Compound, Symmetry, Case, Theory, Remark, "Lowest plasmon energy (DMFT, best-conducting or mean polarization) [eV]"
O4ReV, "Cmmm, no. 65", "double counting: following, bands: r2scan, kelvin: 600, wavelength: 633", "r²SCAN+DMFT at 600 K with no U on the anions, paramagnetic", -, 2.56
O4ReY, "Cmcm, no. 63", "double counting: following, bands: r2scan, kelvin: 600, wavelength: 633", "r²SCAN+DMFT at 600 K with no U on the anions, paramagnetic", -, 2.29
CuNa2O2, "Immm, no. 71", -, "r²SCAN+DMFT at 600 K with no U on the anions, paramagnetic", "as a metal, which may be false", 1.23
MgO4Ti2, "R3m, no. 160", "double counting: following, bands: pbesol, kelvin: 600, wavelength: 5000", "PBEsol+DMFT at 600 K with no U on the anions, paramagnetic", -, 1.54
NaO4Ti2, "Pnma, no. 62", -, "r²SCAN+DMFT at 600 K with no U on the anions, paramagnetic", -, 1.76